First-principles data

Q: What does r2SCAN + T-matrix and Boltzmann transport give for Al<sub>Si</sub> in 3C-silicon carbide (charge state -1, free-carrier scattering neglected, defect concentration 1 × 10²⁰ cm⁻³) (remark: this method missed its lab check on dopants that give free carriers; the defect's scattering is probably a little low)?
A: The average inverse relaxation time for phonon-defect scattering at 2 THz (force-constant change ΔK only) is 0.011 ns⁻¹, the average inverse relaxation time for phonon-defect scattering at 3 THz (force-constant change ΔK only) is 0.053 ns⁻¹, the average inverse relaxation time for phonon-defect scattering at 4 THz (force-constant change ΔK only) is 0.19 ns⁻¹, the average inverse relaxation time for phonon-defect scattering at 6 THz (force-constant change ΔK only) is 1.8 ns⁻¹, the average inverse relaxation time for phonon-defect scattering at 8 THz (force-constant change ΔK only) is 16 ns⁻¹ and the average inverse relaxation time for phonon-defect scattering at 12 THz (force-constant change ΔK only) is 22 ns⁻¹.